First-principles data

When LiSrPO4 in P61 (at 600 K) is calculated with r2SCAN meta-GGA, the lattice thermal conductivity within one 100 nm grain (a) is 1.1 W/(m K), the lattice thermal conductivity within one 100 nm grain (b) is 1.1 W/(m K) and the lattice thermal conductivity within one 100 nm grain (c) is 1.2 W/(m K).
When holes in pyrochlore Y2Ti2O7 in Fd-3m is calculated with HSE06 with spin–orbit coupling, the Seebeck coefficient at 600 K (doping 1e+18 per cm³) is 777 μV/K, the Seebeck coefficient at 600 K (doping 1e+19 per cm³) is 578 μV/K, the Seebeck coefficient at 600 K (doping 1e+20 per cm³) is 381 μV/K and the Seebeck coefficient at 600 K (doping 1e+21 per cm³) is 186 μV/K.
When PtP2O6F2 in P-3, No. 147 is calculated with r²SCAN+rVV10 (remark: without LO-TO splitting), the top optical phonon is 1127 cm⁻¹.
When Ba6Sc2Ti4O17 in P63/mmc, No. 194 is calculated with r2SCAN meta-GGA (remark: has imaginary modes; without LO-TO splitting), the top optical phonon is 896 cm⁻¹.